Simulation summary

scalar-relativistic r2SCAN gives a free pair of neutral carbon and osmium atoms (unrestricted formalism, lowest electronic state obtained) a net number of unpaired spins (1.3 Å apart) of 2, a net number of unpaired spins (1.4 Å apart) of 2 and a net number of unpaired spins (1.5 Å apart) of 2.